First-principles data

Calculations on hexagonal Hf<sub>6</sub>FeSi<sub>2</sub> (P-62m, no. 189) with DFT-r2SCAN yield a magnetic moment of 0.26 μB/atom.
Calculations on tetragonal TaNiRhGa (I-4m2, no. 119) with DFT-r2SCAN yield a magnetic moment of 0.26 μB/atom.